{"compound": "dissociative electron attachment to gas-phase TiCl(NH2) forming NH2⁻ and TiCl", "method": "PBE0-D3(BJ)//ωB97X-D3(BJ)", "remark": "not checked against measurements", "0 K thermochemical threshold energy [eV]": 3.38}
{"compound": "gas-phase dissociative electron attachment e⁻ + MnCp(OH) → Mn(OH) + Cp⁻", "method": "r2SCAN-D4//ωB97X-D3(BJ)", "remark": "not checked against measurements", "0 K thermochemical threshold energy [eV]": 1.40}
{"compound": "gas-phase dissociative ionization e⁻ + GaEt2 → GaEt + C2H5⁺ + 2 e⁻", "method": "PBE0-D3(BJ)//ωB97X-D3(BJ)", "remark": "not checked against measurements", "0 K thermochemical threshold energy [eV]": 9.44}
{"compound": "gas-phase dissociative electron attachment e⁻ + GaH2Et → GaHEt + H⁻", "method": "r2SCAN-D4//ωB97X-D3(BJ)", "remark": "not checked against measurements", "0 K thermochemical threshold energy [eV]": 2.62}
{"compound": "dissociative electron capture by gaseous VOBr2 to give VBr2⁻ and atomic oxygen", "method": "ωB97M-V//ωB97X-D3(BJ)", "remark": "not checked against measurements; unsure, as CCSD(T) disagrees", "0 K thermochemical threshold energy [eV]": 3.66}
{"compound": "the gas-phase dissociative electron attachment e⁻ + BMe2(OSiMe3) → BMe2⁻ + OSiMe3", "method": "PBE0-D3(BJ)//ωB97X-D3(BJ)", "remark": "not checked against measurements", "0 K thermochemical threshold energy [eV]": 6.32}
{"compound": "the gas-phase ion-pair formation e⁻ + TiHCl2 → TiHCl⁺ + Cl⁻ + e⁻", "method": "r2SCAN-D4//ωB97X-D3(BJ)", "remark": "not checked against measurements", "0 K thermochemical threshold energy [eV]": 8.96}
{"compound": "gas-phase dissociative electron attachment e⁻ + tBuCOOH → (CH3)3CCO + OH⁻", "system": "parent molecule: pivalic acid", "method": "CCSD(T)//ωB97X-D3(BJ)", "remark": "not checked against measurements", "0 K thermochemical threshold energy [eV]": 2.81}
{"compound": "the gas-phase dissociative ionization e⁻ + Ga(NEtMe)3 → Ga(NEtMe)2 + NEtMe⁺ (rearranged) + 2 e⁻", "method": "ωB97M-V//ωB97X-D3(BJ)", "remark": "not checked against measurements", "0 K thermochemical threshold energy [eV]": 8.34}
{"compound": "electron-induced dipolar dissociation of gaseous CF3O into O⁻ and CF3⁺", "system": "parent molecule: trifluoromethoxy radical", "method": "PBE0-D3(BJ)//ωB97X-D3(BJ)", "remark": "not checked against measurements", "0 K thermochemical threshold energy [eV]": 11.89}
{"compound": "loss of Cl⁻ from SiCl4 on gas-phase electron attachment to leave neutral SiCl3", "method": "PBE0-D3(BJ)//ωB97X-D3(BJ)", "remark": "not checked against measurements", "0 K thermochemical threshold energy [eV]": 1.03}
{"compound": "the gas-phase ion-pair formation e⁻ + TiOI → TiI⁺ + O⁻ + e⁻", "method": "B2GP-PLYP-D3(BJ)//ωB97X-D3(BJ)", "remark": "not checked against measurements", "0 K thermochemical threshold energy [eV]": 12.64}